formula & symmetry & functional & result & expt. \\
\hline
europium orthosilicate (Eu₂SiO₄) & No. 70 & r2SCAN & ρ 6.32 g cm⁻³; E_coh per atom 6.11 eV per atom & Eu2SiO4 (monoclinic, P21/c): density 6.67 g/cm³ (single crystal, 293 K) \\
Cu₂(OH)Cl₃ & No. 2 & r²SCAN+rVV10 & ρ 3.58 g cm⁻³; energy above the lowest-energy combination of other phases 13 meV atom⁻¹; E_coh per atom 3.34 eV per atom & - \\
RbV3(SO4)2(OH)6 & R-3m & r²SCAN+U & ρ 3.21 g cm⁻³; energy above the lowest-energy combination of other phases -26 meV atom⁻¹ & - \\
Pd₃H₂ & No. 164 & r2SCAN & ρ 10.73 g cm⁻³; energy above the lowest-energy combination of other phases 26 meV atom⁻¹; E_coh per atom 3.46 eV per atom; total density of states (TDOS) at E_F 0.25 per eV per atom & - \\